DFT results

At the DFT-r2SCAN level, KCa3Pb3Cl13 (#146) shows a modulus of rigidity of 8 GPa and an E-modulus of 21 GPa.
At the DFT-r2SCAN level, BaTi15C12S6 (P-31m) shows a modulus of rigidity of 76 GPa and an E-modulus of 192 GPa.
At the DFT-r2SCAN level, Pt3Cd7 (Imm2) shows a modulus of rigidity of 31 GPa and an E-modulus of 82 GPa.
At the DFT-r2SCAN level, ruthenium arsenide (#221) shows a modulus of rigidity of 35 GPa and an E-modulus of 99 GPa.
At the DFT-r2SCAN level, Pt8Al (#139) shows a modulus of rigidity of 76 GPa and an E-modulus of 209 GPa.
At the r2SCAN+D4 level, C16H17O2N (#4) shows a modulus of rigidity of 6 GPa and an E-modulus of 14 GPa.
According to DFT-PBEsol, Ti2W3N5 (#40) has a modulus of rigidity of 261 GPa and an E-modulus of 634 GPa.
At the DFT-r2SCAN level, NdZnAsO (#166) shows a modulus of rigidity of 50 GPa and an E-modulus of 128 GPa.